Simulation summary

crystal; case; functional; remark; result
amorphous phase of Y2Si2O7; one Ne atom, at one cell's bottleneck, in a ring of 2 Y, 3 Si and 5 O atoms, centred 1.22 Å from the nearest atom of the undisturbed glass, closest contact Ne to O 2.34 Å; PBE0-D3(BJ) on r2SCAN+rVV10 geometries; "not checked against measurements; a learned potential made the glass; bonds of the glass change"; "overall permeation barrier along the optimal minimum-energy path (MEP) through the glass, referenced to the isolated gas species 2.27 eV; activation energy for diffusion, from the most stable site to the top of the easiest path through the glass 2.07 eV"
amorphous MgSiO3; one N2 molecule, at one cell's bottleneck, in a ring of 3 Mg, 3 Si and 6 O atoms, centred 1.86 Å from the nearest atom of the undisturbed glass, closest contact N to O 2.41 Å; r2SCAN+rVV10; "not checked against measurements; a learned potential made the glass; bonds of the glass change; one of the path's saddles is unconfirmed, so the barrier may be too low; a lower path may be missing"; "overall permeation barrier along the optimal minimum-energy path (MEP) through the glass, referenced to the isolated gas species 3.52 eV; activation energy for diffusion, from the most stable site to the top of the easiest path through the glass 3.26 eV; zero-point energy (ZPE) correction to the energy barrier for permeation 0.07 eV"
amorphous phase of SnO2; one triplet O2 molecule, at one cell's bottleneck, in a ring of 5 Sn and 5 O atoms, centred 1.43 Å from the nearest atom of the undisturbed glass, closest contact O to O 2.15 Å; r2SCAN+rVV10; "not checked against measurements; a learned potential made the glass; the search can miss sites where the gas takes an electron or reacts"; "overall permeation barrier along the optimal minimum-energy path (MEP) through the glass, referenced to the isolated gas species 2.83 eV; activation energy for diffusion, from the most stable site to the top of the easiest path through the glass 2.21 eV; zero-point energy (ZPE) correction to the energy barrier for permeation 0.05 eV"
amorphous CaMgSi2O6; one H2 molecule; rev-vdW-DF2 on r2SCAN+rVV10 geometries; "not checked against measurements; a learned potential made the glass; in some cells a lower path may be missing, or one of the path's saddles is unconfirmed, so the barrier may be too low"; "median permeation barrier over 5 cells (highest point on the lowest-barrier path through the glass, relative to the free gas) 1.05 eV; median percolation barrier for diffusion through 5 glass cells, each measured from its deepest site 1.09 eV"
SiN:H (Si-rich, amorphous, H content 13 at.%, model Si52N56H16); one He atom, at one cell's bottleneck, in a ring of 5 Si and 5 N atoms, centred 1.08 Å from the nearest atom of the undisturbed glass, closest contact He to H 1.72 Å; r2SCAN on r2SCAN+rVV10 geometries; "not checked against measurements; the glass is a bond-switching model"; "overall permeation barrier along the optimal minimum-energy path (MEP) through the glass, referenced to the isolated gas species 1.75 eV; activation energy for diffusion, from the most stable site to the top of the easiest path through the glass 1.70 eV"
amorphous phase of GeSe; one Ar atom, at one cell's bottleneck, in a ring of 7 Ge and 6 Se atoms, centred 2.15 Å from the nearest atom of the undisturbed glass, closest contact Ar to Ge 2.80 Å; r2SCAN on r2SCAN+rVV10 geometries; "not checked against measurements; a learned potential made the glass; bonds of the glass change"; "overall permeation barrier along the optimal minimum-energy path (MEP) through the glass, referenced to the isolated gas species 2.72 eV; activation energy for diffusion, from the most stable site to the top of the easiest path through the glass 2.05 eV"
amorphous phase of MgAl2O4; one Ne atom, at one cell's bottleneck, in a ring of 5 Al and 5 O atoms, centred 1.16 Å from the nearest atom of the undisturbed glass, closest contact Ne to Al 2.15 Å; r2SCAN+rVV10; "not checked against measurements; a learned potential made the glass; bonds of the glass change"; "overall permeation barrier along the optimal minimum-energy path (MEP) through the glass, referenced to the isolated gas species 2.87 eV; activation energy for diffusion, from the most stable site to the top of the easiest path through the glass 2.50 eV; zero-point energy (ZPE) correction to the energy barrier for permeation 0.05 eV"
amorphous phase of ZrSiO4; one Ne atom, at one cell's bottleneck, in a ring of 2 Zr, 3 Si and 5 O atoms, centred 1.86 Å from the nearest atom of the undisturbed glass, closest contact Ne to O 2.29 Å; r2SCAN on r2SCAN+rVV10 geometries; "not checked against measurements; a learned potential made the glass"; "overall permeation barrier along the optimal minimum-energy path (MEP) through the glass, referenced to the isolated gas species 1.31 eV; activation energy for diffusion, from the most stable site to the top of the easiest path through the glass 1.27 eV"
amorphous phase of As2Se3; one CH4 molecule, at one cell's bottleneck, centred 2.2 Å from the nearest atom of the undisturbed glass, closest contact H to As 2.57 Å; r2SCAN+rVV10; "not checked against measurements; a learned potential made the glass; one of the path's saddles is unconfirmed, so the barrier may be too low; a lower path may be missing"; "overall permeation barrier along the optimal minimum-energy path (MEP) through the glass, referenced to the isolated gas species 1.12 eV; activation energy for diffusion, from the most stable site to the top of the easiest path through the glass 1.24 eV; zero-point energy (ZPE) correction to the energy barrier for permeation 0.07 eV"
amorphous hydrogenated silicon carbide (a-SiC:H) containing 42 at.% hydrogen (Si40C44H60 model); one He atom, at one cell's bottleneck, in a ring of 13 Si and 13 C atoms, centred 1.23 Å from the nearest atom of the undisturbed glass, closest contact He to H 1.78 Å; rev-vdW-DF2 on r2SCAN+rVV10 geometries; "not checked against measurements; the glass is a bond-switching model"; "overall permeation barrier along the optimal minimum-energy path (MEP) through the glass, referenced to the isolated gas species 0.63 eV; activation energy for diffusion, from the most stable site to the top of the easiest path through the glass 0.65 eV"
amorphous phase of TiSi2O6; one CO molecule, at one cell's bottleneck, in a ring of 1 Ti, 7 Si and 8 O atoms, centred 1.7 Å from the nearest atom of the undisturbed glass, closest contact O to O 2.58 Å; r2SCAN on r2SCAN+rVV10 geometries; "not checked against measurements; a learned potential made the glass"; "overall permeation barrier along the optimal minimum-energy path (MEP) through the glass, referenced to the isolated gas species 1.13 eV; activation energy for diffusion, from the most stable site to the top of the easiest path through the glass 1.46 eV"
amorphous SiO2 with one OH group to six Si (modelled as Si36O75H6); one Cl2 molecule, at one cell's bottleneck, in a ring of 11 Si and 11 O atoms, centred 2.07 Å from the nearest atom of the undisturbed glass, closest contact Cl to O 2.68 Å; r2SCAN+rVV10; "not checked against measurements; the glass is a bond-switching model; counted from a lower form of the glass; a lower path may be missing"; "overall permeation barrier along the optimal minimum-energy path (MEP) through the glass, referenced to the isolated gas species 1.96 eV; activation energy for diffusion, from the most stable site to the top of the easiest path through the glass 2.32 eV; zero-point energy (ZPE) correction to the energy barrier for permeation 0.04 eV"